a-SiO₂ with a surface OH coverage of 4.1 per nm², Hf(NO3)4 adsorbed on a full inhibitor layer of (dimethylamino)trimethylsilane (bound by SiMe3(NMe2) + H* → SiC3H9* + C2H7N; 2.8 per nm²), less one molecule per cell,, 1.45 nm² periodic slab model | rev-vdW-DF2//r²SCAN+rVV10 (remark: not checked against measurements; one patch of a glass that a learned potential made; the slab has a lower form) | adsorption energy of the intact molecule, negative when bound -0.77 eV